Simulation summary

Task: estimate the r2SCAN result for Sc₃AlN₄ (Pmmn).
Answer: computed lowest direct bandgap 0.698 eV